compound	space group	functional	result	observed
Ba3La4O9	R3	DFT-r2SCAN	high-frequency dielectric constant 3.96; lowest optical phonon frequency ω<sub>opt</sub>(Γ) 43 cm⁻¹; highest phonon frequency at Γ with the non-analytical term correction 596 cm⁻¹; mean polar phonon frequency 82 cm⁻¹	-
BaSrZr<sub>2</sub>SeS<sub>5</sub>	P2<sub>1</sub>/m	r2SCANh	high-frequency dielectric constant 6.48; lowest optical phonon frequency ω<sub>opt</sub>(Γ) 50 cm⁻¹; highest phonon frequency at Γ with the non-analytical term correction 376 cm⁻¹	-
Ti<sub>2</sub>WO<sub>7</sub>	C2/m	r2SCAN+U	high-frequency dielectric constant 5.62; lowest optical phonon frequency -137 cm⁻¹; highest phonon frequency at Γ with the non-analytical term correction 1065 cm⁻¹; maximum principal refractive index n<sub>max</sub> 2.45; largest principal Born effective charge of W 11.76 e	-
TiSb<sub>2</sub>O<sub>5</sub>	P2<sub>1</sub>/m	DFT-HSE06	high-frequency dielectric constant 3.39; lowest optical phonon frequency ω<sub>opt</sub>(Γ) 19 cm⁻¹; highest phonon frequency at Γ with the non-analytical term correction 940 cm⁻¹	-
Li<sub>2</sub>TiS<sub>3</sub>	C2/m	DFT-r2SCAN	high-frequency dielectric constant 9.07; lowest optical phonon frequency ω<sub>opt</sub>(Γ) -33 cm⁻¹; highest phonon frequency at Γ with the non-analytical term correction 415 cm⁻¹	-
LiLa<sub>2</sub>SbS<sub>5</sub>	Pnma	DFT-r2SCAN	high-frequency dielectric constant 8.71; lowest optical phonon frequency ω<sub>opt</sub>(Γ) 17 cm⁻¹; highest phonon frequency at Γ with the non-analytical term correction 566 cm⁻¹; average Born effective charge of Sb 4.99 e; maximum principal refractive index n<sub>max</sub> 3.03	-
Zr<sub>3</sub>TiNb<sub>4</sub>O<sub>12</sub>N<sub>4</sub>	P1	DFT-HSE06	high-frequency dielectric constant 6.50; lowest optical phonon frequency ω<sub>opt</sub>(Γ) 101 cm⁻¹; highest phonon frequency at Γ with the non-analytical term correction 849 cm⁻¹	-
Si<sub>2</sub>(CN<sub>2</sub>)N<sub>2</sub>	Aea2	DFT-r2SCAN	high-frequency dielectric constant 3.34; lowest optical phonon frequency 99 cm⁻¹; highest phonon frequency at Γ with the non-analytical term correction 2478 cm⁻¹; reciprocal effective permittivity for polarons (1/ε∞ − 1/ε0) 0.140	-
LiBiS<sub>2</sub>	Pnma	DFT-r2SCAN	high-frequency dielectric constant 6.70; lowest optical phonon frequency ω<sub>opt</sub>(Γ) 15 cm⁻¹; highest phonon frequency at Γ with the non-analytical term correction 426 cm⁻¹; mean polar phonon frequency 108 cm⁻¹	-
KTlRe2O8	P-1	DFT-r2SCAN	high-frequency dielectric constant 3.11; lowest optical phonon frequency ω<sub>opt</sub>(Γ) 35 cm⁻¹; highest phonon frequency at Γ with the non-analytical term correction 992 cm⁻¹	-
Na<sub>4</sub>Cu<sub>2</sub>TiSnO<sub>8</sub>	P-1	HSE06, on the structure from r2SCAN+U	high-frequency dielectric constant 3.78	-
WS2	P63/mmc	HSE06+D3	high-frequency dielectric constant 10.87; lowest optical phonon frequency ω<sub>opt</sub>(Γ) 35 cm⁻¹; highest phonon frequency at Γ with the non-analytical term correction 471 cm⁻¹	WS2 (3R, R3m): electronic permittivity = 6.8 (along c, 77 K, derived from reflectance at 0.83 um, liquid-nitrogen temperature)
Cs<sub>3</sub>Li<sub>2</sub>ScF<sub>8</sub>	P-3m1	DFT-r2SCAN	high-frequency dielectric constant 2.22; lowest optical phonon frequency ω<sub>opt</sub>(Γ) -51 cm⁻¹; highest phonon frequency at Γ with the non-analytical term correction 636 cm⁻¹	-
Zr<sub>11</sub>VO<sub>24</sub>	P1	HSE06, on the structure from r2SCAN+U	high-frequency dielectric constant 4.60	-
Sb<sub>2</sub>TeSe<sub>2</sub>	R-3m	HSE06+D3	high-frequency dielectric constant 31.81; lowest optical phonon frequency ω<sub>opt</sub>(Γ) 54 cm⁻¹; highest phonon frequency at Γ with the non-analytical term correction 208 cm⁻¹	-
ZnTiWO6	P3	DFT-HSE06	high-frequency dielectric constant 4.67; lowest optical phonon frequency ω<sub>opt</sub>(Γ) 130 cm⁻¹; highest phonon frequency at Γ with the non-analytical term correction 876 cm⁻¹	-
La<sub>2</sub>BeO<sub>4</sub>	P2<sub>1</sub>/c	HSEsol	high-frequency dielectric constant 4.29; lowest optical phonon frequency ω<sub>opt</sub>(Γ) 69 cm⁻¹; highest phonon frequency at Γ with the non-analytical term correction 894 cm⁻¹; mean polar phonon frequency 150 cm⁻¹	-
Na<sub>3</sub>LiMg<sub>4</sub>Al<sub>2</sub>(PO<sub>4</sub>)<sub>6</sub>	C2	DFT-r2SCAN	high-frequency dielectric constant 2.70; lowest optical phonon frequency 74 cm⁻¹; highest phonon frequency at Γ with the non-analytical term correction 1181 cm⁻¹; reciprocal effective permittivity for polarons (1/ε∞ − 1/ε0) 0.298	-
Na<sub>3</sub>Li<sub>3</sub>Lu<sub>4</sub>O<sub>9</sub>	R3m	DFT-HSE06	high-frequency dielectric constant 3.20; lowest optical phonon frequency ω<sub>opt</sub>(Γ) 19 cm⁻¹; highest phonon frequency at Γ with the non-analytical term correction 854 cm⁻¹	-
YTiTaO<sub>6</sub>	Cm	r2SCANh	high-frequency dielectric constant 4.15; lowest optical phonon frequency ω<sub>opt</sub>(Γ) 113 cm⁻¹; highest phonon frequency at Γ with the non-analytical term correction 859 cm⁻¹	-
AlF<sub>3</sub>	Fd-3m	DFT-r2SCAN	high-frequency dielectric constant 1.69; lowest optical phonon frequency ω<sub>opt</sub>(Γ) 174 cm⁻¹; highest phonon frequency at Γ with the non-analytical term correction 759 cm⁻¹	-
Pb3SbF9	P4/nmm	DFT-r2SCAN	high-frequency dielectric constant 3.12	-
Ba3Al2TiO4(BO3)2F2	Amm2	DFT-r2SCAN	high-frequency dielectric constant 3.43; lowest optical phonon frequency ω<sub>opt</sub>(Γ) 82 cm⁻¹; highest phonon frequency at Γ with the non-analytical term correction 1361 cm⁻¹; frequency of the softest polar mode 82 cm⁻¹; static birefringence 2.37	-
ZnTiMoO<sub>6</sub>	P3	r2SCANh	high-frequency dielectric constant 5.06; lowest optical phonon frequency ω<sub>opt</sub>(Γ) 144 cm⁻¹; highest phonon frequency at Γ with the non-analytical term correction 868 cm⁻¹	-
Gd2W3O12	P213	HSE06, on the structure from r2SCAN	high-frequency dielectric constant 2.50	-
TiMnGeO5	Pnma, orthorhombic	HSE06, on the structure from r2SCAN+U	high-frequency dielectric constant 3.83	-
Li<sub>3</sub>MgZrNb<sub>3</sub>W<sub>4</sub>O<sub>24</sub>	R3	DFT-r2SCAN	high-frequency dielectric constant 4.96; lowest optical phonon frequency ω<sub>opt</sub>(Γ) 50 cm⁻¹; highest phonon frequency at Γ with the non-analytical term correction 983 cm⁻¹; mean polar phonon frequency 166 cm⁻¹	-
SrMn(CO<sub>3</sub>)<sub>2</sub>	R-3	HSE06, on the structure from r2SCAN+U	high-frequency dielectric constant 2.73	-
BiInS<sub>3</sub>	Pnma	DFT-r2SCAN	high-frequency dielectric constant 8.44; lowest optical phonon frequency 24 cm⁻¹; highest phonon frequency at Γ with the non-analytical term correction 318 cm⁻¹; maximum principal refractive index n<sub>max</sub> 3.03; average Born effective charge of In 3.69 e	-
MgCd<sub>7</sub>Te<sub>8</sub>	F-43m	DFT-r2SCAN	high-frequency dielectric constant 7.08	-
BaAgTiTaO<sub>6</sub>	F-43m	DFT-HSE06	high-frequency dielectric constant 5.36; lowest optical phonon frequency ω<sub>opt</sub>(Γ) -138 cm⁻¹; highest phonon frequency at Γ with the non-analytical term correction 872 cm⁻¹	-
BaRe<sub>2</sub>O<sub>8</sub>	I-4	DFT-r2SCAN	high-frequency dielectric constant 2.75; lowest optical phonon frequency ω<sub>opt</sub>(Γ) 55 cm⁻¹; highest phonon frequency at Γ with the non-analytical term correction 1005 cm⁻¹	-